DFT results

- the gas-phase dissociative ionization e⁻ + TaHF3 → TaHF2 + F⁺ + 2 e⁻: ωB97M-V//ωB97X-D3(BJ) (remark: not checked against measurements; a ground state's spin is unsure) thermochemical threshold energy at 0 K 23.46 eV